DFT results

## silver metaphosphate (AgPO₃) (C2/m, #12)
evGW0@r2SCAN results
calculated band gap: 2.44 eV

## InGaY₂N₄ (R3m, #160)
GGA-PBEsol results
calculated band gap: 0.82 eV

## W₅Mo₄ (I4/mmm, #139)
WC results
calculated band gap: 0.00 eV

## SnCdSe₂ (P6₃mc, #186)
HISS+SOC results
calculated band gap: 1.26 eV